{"compound": "ZnMn2O4", "space_group": "Imma", "system": "(001) biaxial strain, ε∥ = +1%, ε⊥ = 0", "method": "MS2", "net spin moment [μ_B/atom]": 0.29}
{"compound": "YScIn2N4", "space_group": "Pmmm", "system": "uniaxially strained by +1% along [001]", "method": "PET-MAD-S 1.6 (machine-learned potential)", "lowest optical phonon frequency at Γ (imaginary shown as negative) [1/cm]": 110.5}